Calculated properties

Q: What does HSE12 give for InAlGa2P3As (space group Pm) (remark: doubtful: it includes the strain energy of another functional's geometry)?
A: The formation energy referenced to the Pm phases of InGa₃P₃As and InAl₃P₃As is -1.164 meV/atom.